Calculated properties

Mg3S2Se in P3m1, no. 156
functional: GW (G₀W₀@PBE)
calculated minimum direct band gap: 4.503 eV

Sr2TiSnO6 in P4/mmm, no. 123
functional: r2SCAN
calculated band gap: 3.09 eV

Ru2Cl3Br3 in Pm, no. 6, (001) plane strained biaxially by +0.5%
functional: PBE+D3(BJ)
volume: 24.7 A^3/atom

Mo4Al2CO in P-3m1, no. 164
functional: SCAN
remark: doubtful: it includes the strain energy of another functional's geometry
ΔHf: -0.32 eV/atom

TiVC2 in R-3m, no. 166
functional: r2SCAN
volume: 9.5 A^3/atom

β-Ge3N4 in P63/m, -2.4% biaxial strain in the (0001) plane
functional: PBEsol
ΔE vs. the undeformed cell: 18.43 meV atom⁻¹
half-trace of the in-plane stress tensor (compression negative): -10.08 GPa

Pt3PdGe2Si2 in Pm, no. 6, -0.8% strain applied along the [001] axis
functional: LDA
DOS within ~0.2 eV of EF: 0.251 states/eV per atom

NbVW2Ge4Si4 in Pmmm, no. 47, shear strain of +6.75% between the [010] and [100] directions
functional: PBE
DOS within ~0.4 eV of EF: 0.302 states/eV per atom
ΔE vs. the undeformed cell: 15.11 meV atom⁻¹
tangential stress: 5.388 GPa

TiNbAl6 in C2/m, no. 12
functional: LDA
ΔHf: -0.43 eV/atom

HfZrO4 (hafnium zirconate) in Cmmm, no. 65
functional: GLLB-SC
calculated band gap: 6.72 eV

Li2MnV3O8 in R3m, no. 160, pressure: 4 GPa
functional: mBJ
maximum spin magnetic moment on a single atom: 4.194 Bohr magnetons

h-magnesium monoxide, pressure: 4 GPa
functional: PBEsol
lowest q = 0 optical phonon frequency ν_opt (minus sign if imaginary): 292.0 cm^-1